| formula | space group | case | theory | remark | result |
|---|---|---|---|---|---|
| FeAlSi | P4mm, #99 | - | r2SCAN | - | average volume per atom 13.6 Å³/atom |
| ternary skutterudite Ge3Ir2Se3 | R-3 | (10-11) surface, another cut | r2SCAN | may be polar | surface energy per unit area 1.00 J/m^2 |
| MgMnTe2 | I-42d, #122 | - | derived from displacements and Berry phases for the dielectric response (r2SCAN) | - | average polar-mode frequency ⟨ω⟩ 210 cm⁻¹ |
| Ho3Tm2S6 | C2/m | - | r2SCAN | - | average volume per atom 21.9 Å³/atom |
| ZnV3O7 | Pnma, #62 | - | r2SCAN+U | - | modulus of elasticity in shear 38 GPa; Young modulus 98 GPa |
| Ti3NbC4 | Cmmm, #65 | - | phonons alone in r2SCAN, at 300 K | - | conduction-electron mean free path at 300 K calculated with r2SCAN plus any correction for spin-orbit interaction 8.6 nm; phonon-limited electrical resistivity at 300 K (r2SCAN, including any spin-orbit correction) 15.57 micro-ohm cm |
| ScB3O6 | Ibam, #72 | (011) facet | r2SCAN | - | surface energy per unit area 0.69 J/m^2 |
| CaZnF4 | I4_1/a, #88 | (114) facet | r2SCAN | - | surface energy per unit area 0.66 J/m^2 |